First-principles data

crystal; case; theory; remark; ¹⁷O NMR quadrupolar coupling parameter C_Q [MHz]
amorphous InGaZnO4 of low density (4.75 g/cm³); O atom (bonded to 1 In and 2 Ga at 1.86 to 2.12 Å), defect-free, quenched sample 1; HSE06 on r²SCAN geometries; "such values missed their lab check; a learned potential made the glass"; 5.26